When CaCu4In in F-43m is calculated with PET-OMAD-S (machine-learned potential), the volume is 15.2 Å³ per atom. We ran PET-OMat-S (machine-learned potential) on tetragonal Ni5Co4Mo3 in P4/mmm (uniaxially strained by -2.25% along [110], zero transverse strain) and found that its energy relative to the unstrained cell is 7.392 meV/atom and its uniaxial stress, positive in tension is -9.298 GPa. When trigonal ScCo2O6 in P-31m is calculated with optB86b-vdW+SOC, the density of states within about 0.2 eV of the Fermi level is 0.573 states/eV per atom, the largest spin moment on one atom is 0.836 μB and the largest orbital moment on one atom, in size is 0.043 μB. We ran DD-RSH-CAM on UCdO4 in R-3m (+4.5% biaxial strain in the (0001) plane, other dimensions held) and found that its calculated band gap is 4.37 eV. We ran WC on SnO in Pca21 (+3% uniaxial strain along [100]) and found that its hole mass (harmonic mean over directions) is 0.869 m_e. When rhombohedral LaAgO2 in R-3m is calculated with r2SCAN, the density is 5.973 g/cm³, the mean distance to the nearest neighbour is 2.137 Å, the lattice constant a is 3.814 Å, the lattice constant c is 18.45 Å and the mean distance from the La site to its 6 nearest neighbours is 2.434 Å. We ran PBEsol on rhombohedral BiIn5Au6 in R32 (uniaxially strained by +4.5% along [1-100], zero transverse strain) and found that its density of states within about 0.4 eV of the Fermi level is 0.393 states/eV per atom, its energy relative to the unstrained cell is 14.10 meV/atom and its uniaxial stress, positive in tension is 4.361 GPa. We ran rev-vdW-DF2 on W3MoSe6Te2 in Pmm2 and found that its energy of formation is -0.45 eV per atom.